compound; space group; case; method; remark; result; experiment
CsSnF2Br; Cm; -; B3PW91; -; "calculated widest gap near the Fermi level 4.230 eV; calculated gap between filled and empty levels 4.230 eV"; -
Au2ZnGa2; P-3m1; -; PET-OMat-S (machine-learned potential); -; "shear modulus (Hill average) 11.03 GPa; Young's modulus (Hill average) 31.55 GPa; elastic constant C11 99.76 GPa; elastic constant C12 71.11 GPa; elastic constant C13 65.75 GPa; elastic constant C33 82.11 GPa"; -
Pt2CoNiGa2; P-1; -; hybrid DFT (HSE06); -; calculated band gap 0.0 eV; -
zinc-blende BAs; -; Ni substitutional on B (Ni_B), 1 in 27; DFT (r2SCAN); doubtful; calculated widest gap near the Fermi level 0.501 eV; undoped BAs (zincblende, F-43m): band gap 1.82 eV